Simulation summary

r2SCAN-L run on NiSn (P63/mmc) (remark: doubtful: it includes the strain energy of another functional's geometry) finished: formation energy = -0.22 eV per atom; vs observed: NiSn (phase not stated): formation enthalpy -62.7 kJ/mol (298 K)
PET-OMat-S (machine-learned potential) run on Y₈C₄Bi (C2/m) finished: bulk modulus = 73 GPa
PET-OMat-S (machine-learned potential) run on TiInSn (P2₁/m) finished: volume = 21.2 Å³ per atom
DFT (r2SCAN) run on HfTaAl₄ (F4̄3m) finished: reflectance at 589 nm = 54.00 %, refractive index at 589 nm = 4.014, extinction coefficient at 589 nm = 3.124, extinction coefficient at 193 nm = 2.584